Computed values

[HSE06] Cd4SeSTe2 in Aem2: mean electron effective mass = 0.11 electron masses
[PBEsol] CdWN2 in P63/mmc, on the lattice of ZnWN2: mean electron effective mass = 0.55 electron masses